Computed values

| Formula | Symmetry | Theory | Average distance d_avg from Sb to the 3 nearest atoms [angstrom] |
|---|---|---|---|
| SbAs2P9 | P1 | rVV10 | 2.617 |